Calculated properties

monoclinic InAlCl$_6$ in C2 by r2SCAN+rVV10 -> hole effective mass (harmonic mean over directions) 2.065 m0, median photon energy of the optical transitions 10.03 eV
orthorhombic Ti$_2$Ir$_5$Mn in Amm2 by PET-OMat-S (machine-learned potential) -> V/N 14.5 Å³/atom